Computed values

The reaction RuCpEt(CO)2 → Ru(C5H5)Et(CO)* + CO (RuCpEt(CO)2 = dicarbonyl(cyclopentadienyl)(ethyl)ruthenium) at a full inhibitor layer of (dimethylamino)trimethylsilane (bound by SiMe3(NMe2) + H* → SiC3H9* + C2H7N; 0.7 per nm²) on methylated amorphous SiO2 with 2.8 Si-CH3/nm² and 1.4 OH/nm² (model of SiOCH) (at a gas pressure of 10 Pa, in a 1.45 nm² simulation cell) was studied in transition-state theory on HSE06-D3(BJ)//r2SCAN+rVV10 (remark: not checked against measurements; an unconfirmed saddle; one patch of a glass that a learned potential made; the slab may have a lower form; with estimated vibrations), where its log10 of the forward rate constant from the adsorbed state (s⁻¹) at 250 °C equals -9.7.